DFT results

Calculations on HfPtS4 (hafnium platinum sulfide) [P2/m, #10] (under biaxial strain of -1% in the (100) plane) with PBE+D3(BJ) yield a longest S–X distance (X = first-shell neighbor) of 2.534 Å and a strain component in the direction normal to (100) of 0.865 %.

With r2SCAN meta-GGA, we obtain for GeSb2S2Te2 [Cm, #8] (under 0.5 GPa) a longest S–X distance (X = first-shell neighbor) of 3.182 Å and a volumetric change of -2.641 %.

With DFT-LDA, we obtain for Ce2SnS5 [Pbam] (+0.5% biaxial strain in the (100) plane) a longest S–X distance (X = first-shell neighbor) of 2.767 Å and a strain component in the direction normal to (100) of -0.398 %.

Calculations on AlTaS4 (aluminum tantalum sulfide) [Cmmm, #65] (under uniaxial strain of +2% in the [100] direction) with DFT (PBEsol) yield a longest S–X distance (X = first-shell neighbor) of 2.532 Å and an average lateral strain of -0.272 %.